Computed values

Fr₂PdF₄ (P4/mmm, #123), Cu replacing Pd (CuPd), 1 out of 4; r2SCAN meta-GGA; cell parameter a 6.674 Å; lattice parameter c 4.105 Å; average bond length at the dopant site (4 nearest neighbors) 1.876 Å; volume change per atom -0.241 %